DFT results

When α-SnO [P4/nmm] is calculated with rVV10, the DOS near EF (about ±0.4 eV) is 0.030 states/eV per atom. We ran GGA-PBE on the point defect O_N (site 2 of 2) in Ti4CN3 [P4/mmm] (1 of 12 replaced) and found that its DOS near EF (about ±0.4 eV) is 0.367 states/eV per atom.